Calculated properties

When monoclinic F2OSe [P2_1/m, #11] (at 2 gigapascals) is calculated with HSE06+D3, the longest distance from F to its first shell of neighbours is 1.756 Å and the change in volume is -13.72 %. We ran r²SCAN on orthorhombic BeFH [I2_12_12_1, #24] ((100) in-plane biaxial strain of -2%) and found that its longest distance from F to its first shell of neighbours is 1.544 Å and its strain normal to the (100) plane is 0.049 %.